Simulation summary

| compound | system | method | remark | result |
|---|---|---|---|---|
| amorphous HfO2 surface bearing 6.7 OH groups per nm² | reaction MoCl5 → MoCl4* + Cl* at a full inhibitor layer of bis(dimethylamino)dimethylsilane (bound by SiMe2(NMe2)2 + H* → SiC4H12N* + C2H7N; 1.7 per nm²), less one molecule per cell,, 1.19 nm² surface unit cell, gas-phase pressure of 10 Pa | transition-state theory on optB88-vdW//r2SCAN+rVV10 | not checked against measurements; from a constrained structure, not a true saddle; in the adsorbed product the ligand only bridges to the surface; its electronic state is in doubt; no saddle was found; one patch of a glass that a learned potential made; the product can fall back, so it assumes a further step that takes 1 s; with estimated vibrations | log10 of the net rate per site in s⁻¹, ignoring competing reactions (250 °C) 4.1; log10 of the net rate per site in s⁻¹, ignoring competing reactions (400 °C) 1.0; log10 of the net rate per site in s⁻¹, ignoring competing reactions (550 °C) -1.7 |
| bare TiN(100) | reaction CoCp2 → C10H9Co* + H* (by C-H scission, with the H going to the surface's N; CoCp2 = bis(cyclopentadienyl)cobalt), 1.16 nm² cell, gas at 10 Pa | transition-state theory on r2SCAN+rVV10 | this method missed its lab check on sticking probabilities; with estimated vibrations | log10 of the prefactor of the reaction from the adsorbed state in s⁻¹ (250 °C) 12.7; log10 of the rate constant of the reaction from the adsorbed state in s⁻¹ (250 °C) 1.5 |